Computed values

DFT-r2SCAN gives BaPt5Ge3 [No. 63] a Ba 5p PDOS per atom integrated over occupied states of 6.0, a Ba 5p-band center vs. E_F (occupied states) of -13.48 eV, a Pt 5d PDOS per atom integrated over occupied states of 9.0, a Pt 5d-band center vs. E_F (occupied states) of -3.58 eV, a Ge 4s PDOS per atom integrated over occupied states of 1.5 and a Ge 4s-band center vs. E_F (occupied states) of -9.40 eV.
r2SCAN+rVV10 predicts that Ba2As2Se5 [No. 9] has a Ba 5p PDOS per atom integrated over occupied states of 6.0, a Ba 5p-band center vs. E_F (occupied states) of -13.58 eV, an As 4s PDOS per atom integrated over occupied states of 1.8, an As 4s-band center vs. E_F (occupied states) of -11.32 eV, an As 4p PDOS per atom integrated over occupied states of 2.9 and a Se 4p PDOS per atom integrated over occupied states of 4.8.
DFT-r2SCAN gives Cs4Ca3F10 [No. 139] a closest Ca–F contact distance of 2.24 angstrom and a closest Cs–F contact distance of 2.97 angstrom.
DFT-r2SCAN gives LaInGe2 [No. 123] an incompressibility of 67 GPa.